{"formula": "Al2STe2", "sg": "Imm2", "xc": "PBEsol", "static dielectric constant": 9.9}
{"formula": "Ca2ZnO3", "sg": "Cc", "xc": "PBEsol", "static dielectric constant": 8.1}
{"formula": "ordered Cd0.5Mg0.5S0.5Se0.5", "sg": "Pmm2", "xc": "SG4", "static dielectric constant": 8.4}
{"formula": "CsNaHgS2", "sg": "I-4m2", "xc": "PBEsol", "remark": "doubtful", "static dielectric constant": 15.7}